Computed values

[GGA-PBEsol] Ta₂TiSi₃C₆ (space group P3m1, trigonal), neutral Si-on-Ta antisite defect (SiTa) (site 2 of 2), periodic cell with 36 atoms: density of states within about 0.4 eV of the Fermi level = 0.249 states/eV per atom
[HSE] AuIn₂ (space group P31m, trigonal), Ag atom occupying an Au lattice site (AgAu) (site 1 of 2), substitution level 1/9 (remark: doubtful: it includes the strain energy of another functional's geometry): substitution energy = 0.6 eV
[rev-vdW-DF2] MgTa3B8 (space group P6/mmm), Ag substituting for Mg, 1 in 4 (remark: doubtful: it includes the strain energy of another functional's geometry): substitution energy = 2.5 eV
[LDA] MoWPt₆Cu₄ (space group I4/mmm, tetragonal) (remark: doubtful: it includes the strain energy of another functional's geometry): energy of formation = -0.2 eV/atom
[HSE] Al5As3Sb2 (space group R3m), P substituting for As (site 1 of 3), 1 in 21: substitution energy = -0.1 eV
[optB86b-vdW] BaSrRh₂Co₂Sn₄ (space group Imma, orthorhombic): density of states within about 0.4 eV of the Fermi level = 0.834 states/eV per atom
[HSE] thortveitite-type In₂Si₂O₇, Mo atom occupying an In lattice site (MoIn), substitution level 1/6: lattice constant a = 6.619 Å, lattice constant b = 8.643 Å, lattice constant c = 4.693 Å, mean distance from the doped site to its 6 nearest neighbours = 2.125 Å, change in volume per atom = -0.566 %
[HSE] CoPdGe₄ (space group R3̄m, rhombohedral), neutral Pd vacancy defect (VPd), 24-atom simulation cell, with respect to the elemental phases (remark: doubtful: it includes the strain energy of another functional's geometry): defect formation energy = 2.2 eV
[MACE-MPA-0 (machine-learned potential)] Cu₇GaSi₂ (space group I4/mmm, tetragonal): shear modulus (Hill average) = 35.61 GPa, Young's modulus (Hill average) = 96.58 GPa, elastic constant C11 = 184.2 GPa, elastic constant C12 = 45.77 GPa, elastic constant C13 = 102.9 GPa, elastic constant C33 = 138.1 GPa
[HSE] MnFe₂Ni₃ (space group P4/nmm, tetragonal), (100) facet, 7.0 Å thin film (remark: doubtful): work function = 4.3 eV
[r²SCAN] LaBiTe (space group P4/nmm, tetragonal), I atom occupying a Te lattice site (ITe), substitution level 1/8 (remark: doubtful): substitution energy = -0.4 eV
[HSE12] Rh₃Cu (space group P6̄m2, hexagonal), (112̄0) facet, 5.3 Å thin film: work function = 4.3 eV
[PET-OMat-S (machine-learned potential)] Cu₂FeSiSe₄ (space group Fmm2, orthorhombic), Sb atom occupying a Si lattice site (SbSi), substitution level 1/4 (remark: doubtful): substitution energy = 0.9 eV
[r²SCAN] Ta₄Ru₅Zn (space group P4/mmm, tetragonal), (110) facet, 8.9 Å thin film: work function = 4.7 eV
[r2SCAN+rVV10] ZrTi2N (space group Cmmm), neutral Ti vacancy, 36-atom cell: density of states within about 0.4 eV of the Fermi level = 0.672 states/eV per atom
[HSE] ordered Hf₀.₈Zr₀.₂Co (space group P4/mmm, tetragonal): spin polarisation near the Fermi level = 64.21 %
[PBEsol+DMFT] TiCrMnAl (space group F4̄3m, cubic), (110) facet, 6.3 Å thin film: largest lasting moment of a d shell in the paramagnet = 3.435 μB, largest instantaneous moment of a d shell = 3.705 μB
[r²SCAN] Hf2Ti4In3 (space group C2/m), (100) surface, 6.9 Å film: surface energy = 1.7 J/m2
[HSE12s] Nb3Si2 (space group P4/mbm), Ir substituting for Nb (6-fold site), 16.7% Ir (remark: doubtful: the average over energy may be far from the value at the Fermi level itself, and can even change the other way): density of states within about 0.4 eV of the Fermi level = 0.467 states/eV per atom
[LDA] Zr6ZnSb2 (space group P31m), neutral Zr vacancy (11-fold site), 27-atom cell, from the pure elements (remark: doubtful: it includes the strain energy of another functional's geometry): defect formation energy = 3.2 eV
[r²SCAN] Cr₄SbSe₈ (space group R3̄m, rhombohedral), Cl atom occupying a Se lattice site (ClSe) (3-fold site), substitution level 1/16: density of states within about 0.4 eV of the Fermi level = 0.248 states/eV per atom, spin polarisation near the Fermi level = 79.41 %, net spin moment of the cell = 23.08 μB, largest spin moment on one atom = 3.276 μB
[GGA-PBEsol] BaCaZnIn (space group F4̄3m, cubic), (110) facet, 5.5 Å thin film: mean distance to the nearest neighbour = 3.023 Å, distance between the film's outermost nuclei = 4.138 Å, shortest distance between two atoms = 2.899 Å
[HSE] AuSn₄, (010)-cut slab, thickness ≈ 12 Å, Ge substituted for the outermost Sn: computed band gap = 0.0 eV
[AM05] AlN (space group P4₂/mnm, tetragonal), (110) facet, 5.6 Å thin film (remark: doubtful: it includes the strain energy of another functional's geometry): surface energy = 2.7 J/m2
[TM] SrFe₂Se₄ (space group I4/m, tetragonal): density of states within about 0.4 eV of the Fermi level = 0.478 states/eV per atom, spin polarisation near the Fermi level = 76.69 %, largest spin moment on one atom = 2.653 μB
[HSE] KCd₂Zn₂As₃ (space group R3̄m, rhombohedral), P atom occupying an As lattice site (PAs) (4-fold site), substitution level 1/12: substitution energy = 0.1 eV
[PBEsol+DMFT] MgCdCu2O4 (space group Cmmm): largest lasting moment of a d shell in the paramagnet = 0.930 μB, largest instantaneous moment of a d shell = 0.966 μB
[GAM] ZrOsAs (space group P6̄2m, hexagonal), (101̄0) facet, 22.7 Å thin film (remark: doubtful: it includes the strain energy of another functional's geometry): surface energy = 2.3 J/m2
[rVV10] 2H-WS2 (space group P63/mmc), Ba substituting for W, 1 in 8 (remark: doubtful: the moment doesn't fit the electron count, so bands are partly filled on this k-mesh): net spin moment of the cell = 0.562 μB, largest spin moment on one atom = 0.061 μB
[GGA-PBEsol] Ba₂La₄As₃N₂ (space group I4/mmm, tetragonal), (101) facet, 14.3 Å thin film: surface energy = 0.7 J/m2
[r²SCAN] Mg₃Ga (space group R3̄m, rhombohedral), neutral Mg vacancy defect (VMg) (site 1 of 2), Mg-rich limit, 32-atom supercell: defect formation energy = 0.6 eV
[HSE] TaAsTe (space group Immm, orthorhombic), (100) facet, 7.1 Å thin film: density of states within about 0.2 eV of the Fermi level = 0.500 states/eV per atom